- ZrO2:Ho (Pca2₁, 18.8% cation-site substitution, 4.69% of O sites vacant for charge balance), 0 GPa, Zr26Ho6O61 quasirandom supercell, single configuration, single domain, 1-axis on the long axis, 3-axis on the polarization vector as defined from cubic fluorite: HSE06 hybrid DFT (remark: not checked against measurements; the polar phase is strongly distorted; a more distorted form of the stress-free polar phase is lower) piezoelectric charge constant d33 0.2 pm/V, piezoelectric charge constant d31 2.0 pm/V, piezoelectric charge constant d32 -1.4 pm/V, piezoelectric charge constant d15 4.0 pm/V, piezoelectric charge constant d24 12.0 pm/V, clamped-film piezoelectric coefficient d33,f along c 0.15 pm/V
- polar Pca2₁ Hf0.5Zr0.5O2 with cation-site fractions of 12.5% Al and 6.25% Mo, 0 GPa, Hf13Zr13Al4Mo2O64 quasirandom supercell, single configuration, single domain, 1-axis on the long axis, 3-axis on the polarization vector as defined from cubic fluorite: DFT-LDA (remark: not checked against measurements; uncertain, as one strain is very soft) piezoelectric charge constant d33 -5.3 pm/V, piezoelectric charge constant d31 -8.7 pm/V, piezoelectric charge constant d32 -5.3 pm/V, piezoelectric charge constant d15 -12.9 pm/V, piezoelectric charge constant d24 11.1 pm/V
- wurtzite Zn0.67Mg0.33O with Ga on 8.33% of the cation sites and compensating vacancies on 4.17% of the cation sites, stress-free, one quasi-random Zn26Mg16Ga4O48 cell, single domain: DFT-LDA (remark: the same calculation in r2SCAN+rVV10 missed its lab check) piezoelectric charge constant d33 27.7 pm/V, piezoelectric charge constant d31 -11.1 pm/V, piezoelectric charge constant d15 -11.3 pm/V, clamped-film piezoelectric coefficient d33,f along c 12.36 pm/V
- Hf0.5Zr0.5O2:Ag (Pca2₁, 6.25% cation-site substitution, 4.69% of O sites vacant for charge balance), 0 GPa, Hf15Zr15Ag2O61 quasirandom supercell, single configuration, single domain, 1-axis on the long axis, 3-axis on the polarization vector as defined from cubic fluorite: HSE06 hybrid DFT (remark: not checked against measurements; functionals disagree widely) piezoelectric charge constant d33 -0.2 pm/V, clamped-film piezoelectric coefficient d33,f along c -0.62 pm/V
- polar orthorhombic (Pca21) ZrO2 with Sr on 6.25% of the cation sites and W on 6.25% of the cation sites, stress-free, one quasi-random Zr28Sr2W2O64 cell, single domain, axis 1 the long one and 3 along the polarization as counted from fluorite: HSE06 hybrid DFT (remark: not checked against measurements; uncertain, as one strain is very soft) piezoelectric charge constant d33 -2.4 pm/V, piezoelectric charge constant d31 -10.7 pm/V, piezoelectric charge constant d32 -2.8 pm/V, piezoelectric charge constant d15 -8.2 pm/V, piezoelectric charge constant d24 9.3 pm/V
- polar Pca2₁ HfO2 with cation-site fractions of 3.12% Sr and 3.12% Mo, 0 GPa, Hf30SrMoO64 quasirandom supercell, single configuration, single domain, 1-axis on the long axis, 3-axis on the polarization vector as defined from cubic fluorite: HSE06 hybrid DFT (remark: not checked against measurements) piezoelectric charge constant d33 -2.2 pm/V, piezoelectric charge constant d31 -11.1 pm/V, piezoelectric charge constant d32 -1.3 pm/V, piezoelectric charge constant d15 -6.6 pm/V, piezoelectric charge constant d24 6.1 pm/V, clamped-film piezoelectric coefficient d33,f along c -4.65 pm/V
- Hf0.5Zr0.5O2:K (Pca2₁, 6.25% cation-site substitution, 4.69% of O sites vacant for charge balance), 0 GPa, Hf15Zr15K2O61 quasirandom supercell, single configuration, single domain, 1-axis on the long axis, 3-axis on the polarization vector as defined from cubic fluorite: r2SCAN+rVV10 (remark: not checked against measurements; a more distorted form of the stress-free polar phase is lower) piezoelectric charge constant d33 -1.9 pm/V, piezoelectric charge constant d31 -1.3 pm/V, piezoelectric charge constant d32 -4.1 pm/V, piezoelectric charge constant d15 -2.5 pm/V, piezoelectric charge constant d24 5.7 pm/V, clamped-film piezoelectric coefficient d33,f along c -3.69 pm/V
- wurtzite-type AlN with beryllium substituted on 4.17% and titanium on 4.17% of the cation sites, σ = 0, monodomain, single SQS configuration, Al44Be2Ti2N48: DFT (PBEsol) (remark: the same calculation in r2SCAN+rVV10 missed its lab check) piezoelectric charge constant d33 6.7 pm/V, piezoelectric charge constant d31 -2.7 pm/V, piezoelectric charge constant d15 -2.7 pm/V, clamped-film piezoelectric coefficient d33,f along c 4.96 pm/V